{"compound": "amorphous SiO₂ film surface with an areal OH density of 4.1/nm²", "system": "bis(cyclopentadienyl)dimethylhafnium adsorbed on a full inhibitor layer of bis(dimethylamino)dimethylsilane (bound by SiMe2(NMe2)2 + H* → SiC4H12N* + C2H7N; 2.1 per nm²), 1.45 nm² cell", "method": "r2SCAN+rVV10", "remark": "not checked against measurements; one patch of a glass that a learned potential made; the slab has a lower form", "molecular adsorption energy (negative if bound) [eV]": -0.84}
{"compound": "In-Ga-Zn oxide (amorphous, 2:3:1 metal atomic ratio)", "system": "O atom (bonded to 3 In at 2.05 to 2.21 Å), defect-free, quenched sample 1", "method": "LAK on r2SCAN geometries", "remark": "such values missed their lab check; a learned potential made the glass", "¹⁷O C_Q [MHz]": 4.93}
{"compound": "one sodium atom on an unsupported 1H-WS₂ monolayer with two neighbouring columns of sulfur removed", "system": "where it lands, in a periodic sheet of 77 atoms", "method": "HSE06+rVV10 on r2SCAN+rVV10 geometries", "E_HOMO − E_vac (atom side) [eV]": -5.13, "E_LUMO − E_vac (atom side) [eV]": -4.20}
{"compound": "transition state for the gas-phase addition reaction RuO₄ + H₂ → RuO₂(OH)₂", "system": "singlet path", "method": "ωB97X-D3(BJ)", "abs(ν_imag) [1/cm]": 1040, "Hirshfeld group charge Q of the atoms originating from the first reactant [e]": -0.06}